Simulation summary

| Crystal | Symmetry | System | Method | Remark | Result |
|---|---|---|---|---|---|
| HgCd3Te4 | P-4m2 | substitutional In on the Cd site (In_Cd), site 2f at 0.5 0.5 0.25 | r²SCAN+rVV10 with HSE06 band edges | - | (1+/0) CTL below the CBM 0.01 eV |
| Hg2(AsO4)F | C2/c | substitutional Li on the Hg site (Li_Hg), site 8f at 0.15 0.39 0.84 | r²SCAN with HSE06 band edges | further charges may be stable | (0/1-) CTL above the VBM 0.74 eV; (0/1-) CTL below the CBM 1.47 eV |
| Ba2ZnMoO6 | Fm-3m | F on O's site, in the growth that favours it most | r²SCAN with HSE06 band edges | further charges may be stable | formation energy at the VBM for charge state +1 -2.55 eV; formation energy at the VBM for charge state 0 0.36 eV |
| CdPtGeO5 | C2/c | substitutional Ho on the Cd site (Ho_Cd) | r²SCAN with HSE06 band edges | further charges may be stable | full width at half maximum of the emission band at 300 K for hole capture at charge 0 0.56 eV |
| Ag4HgGe2S7 | Cc | S vacancy (V_S), site 4a at 0.39 0.19 0.61, in the growth that favours it most | r²SCAN with HSE06 band edges | further charges may be stable | formation energy at the VBM for charge state +2 -0.15 eV; formation energy at the VBM for charge state 0 0.91 eV |
| CuAlSSe | I-42d | random solid solution | HSE06 | - | E_g to the CB edge at the BZ-boundary k-point (0, 0, 1) 3.03 eV |
| orthorhombic dicalcium silicide | - | substitutional B on the Si site (B_Si) | r²SCAN with HSE06 band edges | - | zero-phonon line for hole capture in charge state -1 0.41 eV; relaxation energy E_rel (hole capture, initial charge -1) 0.17 eV; mean phonon energy ħω for hole capture at q = -1 24 meV; lower-bound Huang-Rhys factor for capture of a hole by the defect with charge -1 7.0; classical nonradiative hole-trapping barrier (defect charge -1 before capture) 0.09 eV; peak photon energy emitted if hole capture by the -1 charge state is radiative 0.25 eV |
| BeCN2 | I-42d | (110) facet, N termination above BeC | r²SCAN | - | E − E_VBM of occupied surface states 0.29 eV; directionally averaged tensile surface stress 0.4 N/m |
| InGeS3 | P-31m | Ge vacancy, in the growth that favours it most | r²SCAN+rVV10 with HSE06 band edges | further charges may be stable | formation energy at the VBM for charge state +2 0.73 eV; formation energy at the VBM for charge state +1 1.25 eV; formation energy at the VBM for charge state 0 2.03 eV; formation energy at the VBM for charge state -2 4.40 eV |
| Y2OS2 | P21/c | substitutional N on the S site (N_S), site 4e at 0.42 0.22 0.47, in the growth that favours it most | r²SCAN with HSE06 band edges | - | formation energy at the VBM for charge state +3 0.04 eV; formation energy at the VBM for charge state +2 0.14 eV; formation energy at the VBM for charge state +1 0.69 eV; formation energy at the VBM for charge state 0 2.50 eV; formation energy at the VBM for charge state -1 3.66 eV |
| zinc pyroarsenate | C2/c | substitutional N on the O site (N_O), site 8f at 0.13 0.5 0.77, in the growth that favours it most | r²SCAN with HSE06 band edges | - | formation energy at the VBM for charge state 0 4.41 eV; formation energy at the VBM for charge state -1 6.25 eV |
| sulfoapatite Ba10(PO4)6S | - | (01-11) facet, O termination above Ba, O, O, PO, Ba, O, Ba, O, P and BaO3 | r²SCAN | - | shift of the outer O atoms toward the vacuum, relative to the slab midplane -0.08 Å |